Q: What does transition-state theory on r2SCAN+rVV10 give for the reaction Si-H + H2S → Si-SH + H2 of one molecule with one Si-H bond in hydrogenated amorphous silicon carbonitride (SiCN:H) with 39% H (modelled as Si36N22C28H54) (at one 1.5 Å bond picked for a low transition state, with the attacked Si bonded to 2 H, 1 N and 1 C, and the leaving H to 1 Si) (remark: not checked against measurements; the glass is a bond-switching model; no tunnelling or back reaction)?
A: The log10 of the attempt frequency in s⁻¹ at 900 °C, including the zero-point energy factor is 11.5.